Calculated properties

When Ta2Nb2CN (space group P3m1) (+1% (11-20) biaxial strain) is calculated with HSE12s+SOC, the mean atomic volume is 14 Å^3/atom.
We ran r2SCAN meta-GGA on Ta3Ru4Cu (space group Pmmm) (+3% [001] uniaxial strain) and found that its largest Cu–ligand distance in the first coordination shell is 3.185 Å and its mean transverse normal strain is -0.874 %.
When LaRu (space group Pm-3m) is calculated with r2SCAN+SOC, the ΔH_f is -0.1 eV atom⁻¹.
When B19 MoIr (space group Pmma) is calculated with PBEsol+DMFT, the largest long-lived d-shell local moment in the paramagnetic state is 0.102 μ_B and the maximum instantaneous local moment of a d shell is 1.757 μ_B.